tetragonal Zr₂TiNbN₄ [P4mm, No. 99], (110) surface plane, 8.9 Å thick film by DFT-r2SCAN => electron work function 2.43 eV
Pt₂B, (101̄1)-oriented slab, ~10 Å thick by MS1 => electron work function 5.15 eV
trigonal Zr₂Pd₄ZnAl [P3̄m1, No. 164], (101̄0) surface plane, 11.1 Å thick film by DFT-PBEsol => electron work function 3.91 eV
tetragonal Ge₂C [I4̄m2, No. 119], (100) surface plane, 7.0 Å thick film by DFT-PBEsol (remark: doubtful) => electron work function 4.61 eV
tetragonal AuCu₂ [I4/mmm, No. 139], (110) surface plane, 8.6 Å thick film by r2SCAN+SOC => electron work function 4.95 eV
MoPtPd, (110) film, about 11 Å thick (on the ordered crystal's own axes), with Au for the outermost Pd by DFT-PBEsol => electron work function 5.31 eV
Mg₄PdZn₂, (0001)-oriented slab, ca. 7 Å thick, in the ordered crystal's own setting by DFT-PBEsol (remark: doubtful) => electron work function 3.43 eV
monoclinic Ni₈Cu₃ [C2/m, No. 12], (100) surface plane, 3.8 Å thick film by DFT-PBEsol => electron work function 4.93 eV
rhombohedral CaMgAu₂ [R3̄m, No. 166], (112̄0) surface plane, 7.0 Å thick film by BLYP => electron work function 2.30 eV
SrPtAs, (112̄0)-oriented slab, slab thickness of about 11 Å, indexed in the ordered cell, Sr atoms nearest the surface replaced with Na by DFT-r2SCAN => electron work function 4.31 eV
monoclinic Pd₃AuSn [C2/c, No. 15], (001) surface plane, 6.9 Å thick film by DFT-r2SCAN => electron work function 4.83 eV
rhombohedral VMn₃Te₈ [R3̄m, No. 166], two-dimensional crystal, 1L by DFT-HSE06 => electron work function 5.13 eV
TiTaAl [P63/mmc], (10-10) surface, 11.8 Å film by DFT-r2SCAN => electron work function 3.93 eV
K2VBr6 [Fm-3m], (111) surface, 11.7 Å film by BEEF-vdW => electron work function 5.85 eV
orthorhombic Au₃In₄Sb₂ [Immm, No. 71], (010) surface plane, 9.4 Å thick film by DFT-HSE06 => electron work function 4.47 eV
cubic IrRhZnSn [F4̄3m, No. 216], (110) surface plane, 8.8 Å thick film by DFT (LDA) => electron work function 5.15 eV
trigonal Mn₂Co₃Ge [P3̄m1, No. 164], (101̄0) surface plane, 10.4 Å thick film by DFT-PBEsol => electron work function 4.45 eV
monoclinic Cu₇Al₃ [C2/m, No. 12], (100) surface plane, 12.8 Å thick film by HISS => electron work function 4.25 eV
hexagonal WN₂ [P6₄22, No. 181], (112̄0) surface plane, 6.8 Å thick film by DFT-r2SCAN => electron work function 5.20 eV
rhombohedral Mo₂CoNiSi₂ [R3m, No. 160], (112̄0) surface plane, 5.8 Å thick film by DFT (LDA) (remark: doubtful) => electron work function 4.91 eV
tetragonal MoCoNi₂ [I4/mmm, No. 139], (100) surface plane, 3.5 Å thick film by DFT-PBEsol => electron work function 4.84 eV
MgScNi [P-62m], (10-10) surface, 6.1 Å film by DFT (LDA) => electron work function 3.53 eV
tetragonal Ca₂Ir₂In [P4/mbm, No. 127], (100) surface plane, 10.3 Å thick film by r2SCAN+SOC => electron work function 2.91 eV
tetragonal MoCuAl₄ [P4/mmm, No. 123], (101) surface plane, 10.1 Å thick film by DFT-HSE06 => electron work function 4.40 eV
tetragonal CaMgCu [P4/nmm, No. 129], (100) surface plane, 16.9 Å thick film by DFT (LDA) => electron work function 3.26 eV
Ta6Mo, (10-11) film, about 8 Å thick ({653} on the underlying cubic axes), with Hf for the outermost Ta by HSE12s => electron work function 3.60 eV
monoclinic Ca₂Ag₃In₂ [C2/m, No. 12], (001) surface plane, 13.1 Å thick film by DFT-r2SCAN => electron work function 3.80 eV
monoclinic IrCo₂Cu₂Al₅ [C2/m, No. 12], (010) surface plane, 8.0 Å thick film by DFT-r2SCAN => electron work function 4.70 eV
monoclinic Hf₃S₃Se₂Te [Cm, No. 8], two-dimensional crystal, 2L by rev-vdW-DF2 (remark: doubtful) => electron work function 5.18 eV
PdTeSe [P21/m], (010) surface, 7.8 Å film by HSE12s => electron work function 4.81 eV
tetragonal PdNiSn₄ [P4/mmm, No. 123], (101) surface plane, 14.6 Å thick film by HISS => electron work function 4.38 eV
MnP-type PtGe, (110) surface plane, 4.7 Å thick film by DFT-r2SCAN => electron work function 4.81 eV